Relaxed structures from a DFT study of the aqueous cleavage of the Nb-N bond of NbO(OH)2-NHNbO(OH)2 (a cluster model of the oxidised surface of a nitride of Nb) by HF with H3O⁺; 3 further explicit waters, its parts already together

They can include metastable forms and fragments. Learned potentials proposed many of the starting structures.

An intermediate (1 F, 15 H, 1 N, 2 Nb and 10 O atoms, charge +1, singlet), relaxed in B3LYP-D4 in a continuum of water:
29
pbc="F F F"
O -2.392 -2.251 1.492
Nb -1.005 -1.128 0.779
O -2.146 -0.945 -1.078
O 0.082 -2.269 0.033
N -0.148 0.773 -0.018
Nb 1.874 1.112 -0.815
O 2.286 -1.086 -0.727
O 1.743 3 -0.552
O 1.376 0.955 -2.47
F 3.818 1.06 -0.794
O 0.034 -0.671 2.373
O -2.616 0.529 1.41
O 2.182 0.778 1.491
O -0.794 -0.593 -3.257
H -1.63 -0.818 -1.948
H 2.986 -1.345 -0.105
H -0.762 1.136 -0.754
H -3.254 -2.01 1.864
H -0.46 -1.429 -3.618
H -0.228 1.447 0.751
H 1.998 3.431 0.281
H -0.38 -0.103 3.045
H 0.008 -0.064 -3.04
H 1.5 -1.664 -0.509
H -3.278 0.338 2.093
H 1.509 0.202 1.937
H -2.896 -0.329 -1.089
H -2.459 1.486 1.447
H 3.052 0.457 1.78

The products' complex (1 F, 15 H, 1 N, 2 Nb and 10 O atoms, charge +1, singlet), relaxed in B3LYP-D4 in a continuum of water:
29
pbc="F F F"
O 0.473 -1.887 0.578
Nb -0.374 -0.753 1.588
O 0.873 0.754 1.583
O -0.127 -1.475 3.344
N -2.358 -1.877 1.595
Nb 1.677 0.469 -2.833
O -0.163 -0.11 -2.289
O 1.268 2.188 -3.618
O 1.842 -0.539 -4.229
F 3.564 0.836 -2.453
O -1.396 0.141 -0.096
O 2.225 -1.067 -1.288
O 1.402 1.794 -0.869
O -1.865 0.795 2.623
H 0.711 1.531 2.143
H -0.547 -1.127 4.147
H -2.788 -1.905 0.666
H 1.565 -1.395 -0.62
H 1.223 2.301 -4.58
H -0.567 -0.832 -2.795
H -1.798 1.021 -0.024
H -0.901 0.077 -1.003
H -2.236 -2.848 1.9
H -1.687 1.741 2.492
H 3.072 -0.961 -0.828
H 0.757 2.514 -0.951
H 1.233 1.383 0.018
H -3.046 -1.455 2.226
H -2.032 0.686 3.574

The reactants' complex (1 F, 15 H, 1 N, 2 Nb and 10 O atoms, charge +1, singlet), relaxed in B3LYP-D4 in a continuum of water:
29
pbc="F F F"
O -0.11 1.353 -3.565
Nb -0.327 0.777 -1.957
O -0.615 2.752 -1.116
O -2.159 0.41 -1.605
N 1.522 0.931 -0.781
Nb 1.61 -0.296 1.015
O 2.66 -1.622 0.094
O 2.683 0.626 2.002
O -0.187 0.218 1.481
F -0.704 -2.921 -0.717
O 0.203 -1.138 -2.086
O -0.885 2.827 1.43
O 1.075 -2.055 2.269
O -2.333 -1.163 0.606
H -0.757 2.846 -0.104
H -2.393 -0.079 -0.774
H 2.309 0.657 -1.381
H -1.923 -1.973 0.237
H -1.002 -0.289 1.218
H 2.264 -2.334 -0.434
H 0.952 -1.425 -2.632
H -0.302 -2.188 -1.29
H 1.694 1.91 -0.526
H -1.803 2.939 1.725
H -0.664 1.874 1.589
H 0.536 -1.927 3.068
H 1.75 -2.725 2.474
H -0.018 3.466 -1.396
H -3.078 -1.449 1.157

The reactants' complex (1 F, 15 H, 1 N, 2 Nb and 10 O atoms, charge +1, singlet), relaxed in B3LYP-D4 in a continuum of water:
29
pbc="F F F"
O -2.192 2.513 -0.749
Nb -1.67 0.933 -1.207
O -2.734 -0.196 -0.002
O -2.518 0.876 -2.957
N -0.056 0.798 0.335
Nb 1.06 -0.987 0.977
O 2.726 -0.02 0.467
O 0.988 -1.975 -0.449
O -1.001 -1.458 1.586
F 2.735 0.857 -1.789
O 0.166 1.399 -2.359
O 1.109 0.452 2.917
O 1.61 -2.222 2.338
O -1.051 -1.258 -2.026
H -3.385 0.246 0.567
H -2.303 0.16 -3.576
H 0.64 1.525 0.142
H -1.74 -1.053 1.043
H -1.234 -1.353 2.523
H 3.091 0.63 1.091
H 0.086 1.346 -3.325
H 1.103 1.174 -2.134
H -0.566 1.15 1.154
H 1.127 1.42 2.843
H 1.732 0.233 3.63
H 1.55 -2.114 3.3
H 2.779 0.488 -0.838
H -1.762 -1.914 -1.971
H -0.288 -1.647 -1.534

The reactants' complex (1 F, 15 H, 1 N, 2 Nb and 10 O atoms, charge +1, singlet), relaxed in B3LYP-D4 in a continuum of water:
29
pbc="F F F"
O -2.164 -0.937 3.036
Nb -1.466 -0.762 1.48
O 0.008 -2.039 1.46
O -2.496 -1.602 0.069
N 0.158 0.747 1.595
Nb 1.235 1.373 -0.177
O 0.601 2.972 -0.229
O 2.938 1.669 0.647
O 1.856 -0.922 -0.144
F -2.344 1.604 -1.44
O -2.555 1.029 0.926
O 2.394 1.292 -2.073
O -0.182 0.543 -1.429
O -0.739 -1.932 -2.032
H 0.36 -2.433 2.274
H -3.375 -1.989 0.213
H -0.208 1.592 2.044
H 2.044 0.771 -2.816
H 1.28 -1.492 0.429
H 2.773 -1.119 0.104
H -2.52 1.825 1.481
H 3.632 0.996 0.748
H 0.844 0.354 2.251
H 3.353 1.133 -2.037
H -2.511 1.324 -0.073
H -1.13 1.019 -1.497
H -0.282 -0.429 -1.687
H -0.064 -2.581 -1.778
H -1.439 -2.005 -1.343

An intermediate (1 F, 15 H, 1 N, 2 Nb and 10 O atoms, charge +1, singlet), relaxed in B3LYP-D4 in a continuum of water:
29
pbc="F F F"
O 0.342 2.072 -1.676
Nb -1.05 0.969 -0.925
O -1.304 2.795 0.579
O -2.663 1.686 -1.65
N 0.246 0.4 0.753
Nb 0.83 -1.672 1.409
O 1.575 -3.456 1.267
O 1.37 -1.269 2.993
O 2.655 0.539 -1.815
F 0.2 -2.346 -0.791
O -0.788 -0.514 -1.871
O -2.396 0.027 0.545
O 2.57 -1.018 0.251
O -1.099 -1.951 1.691
H 0.515 2.986 -1.397
H -3.309 2.262 -1.209
H 1.1 0.953 0.627
H 1.57 -3.937 0.423
H 2.618 0.037 -2.644
H -1.414 -1.987 2.609
H -1.751 2.602 1.421
H -0.257 -1.551 -1.364
H -0.163 0.765 1.621
H -2.029 -0.793 0.994
H -3.293 -0.176 0.233
H 2.577 -0.42 -0.574
H 3.258 -1.692 0.122
H -1.77 3.563 0.21
H 1.861 1.123 -1.831
